Calculated properties

| formula | case | functional | remark | result |
|---|---|---|---|---|
| amorphous In-Ga oxide (In:Ga = 1:5) | O atom (bonded to 1 In and 2 Ga at 1.84 to 2.25 Å), defect-free, quenched sample 5 | LAK on r2SCAN geometries | such values missed their lab check; a learned potential made the glass | ¹⁷O quadrupole coupling constant (C_Q) 5.34 MHz |
| non-crystalline In–Ga–Zn oxide with [In]:[Ga]:[Zn] = 2:3:1 | O atom (bonded to 2 In and 1 Ga; 2.80 Å from the defect) at an O vacancy (charge +2; the missing O was bonded to 2 Ga and 1 Zn; nearest metals Zn at 2.2 Å, In at 2.5 Å, Ga at 2.7 Å, Ga at 3.0 Å and Zn at 3.2 Å) | r²SCAN | such values missed their lab check; a learned potential made the glass | ¹⁷O quadrupole coupling constant (C_Q) 6.20 MHz; η (EFG) 0.71 |
| a-GaZnO (Ga:Zn = 2:1) | O atom (bonded to 1 Ga and 2 Zn; 2.81 Å from the defect) at interstitial H (charge -1; as H on metal; nearest metals Ga at 1.6 Å, Zn at 1.8 Å, Zn at 3.0 Å, Ga at 3.4 Å and Ga at 3.4 Å) | LAK on r2SCAN geometries | such values missed their lab check; a learned potential made the glass; usually not the lowest form at this charge | ¹⁷O quadrupole coupling constant (C_Q) 5.13 MHz |
| non-crystalline In–Ga–Zn oxide with [In]:[Ga]:[Zn] = 3:2:1 | O atom (bonded to 2 In and 2 Ga; 2.71 Å from the defect) at an O vacancy (charge 0; the missing O was bonded to 2 In, 1 Ga and 1 Zn; nearest metals Zn at 1.5 Å, Ga at 1.7 Å, In at 2.2 Å, In at 2.7 Å and In at 3.2 Å) | HSE06 on r2SCAN geometries | such values missed their lab check; a learned potential made the glass | ¹⁷O quadrupole coupling constant (C_Q) -2.02 MHz |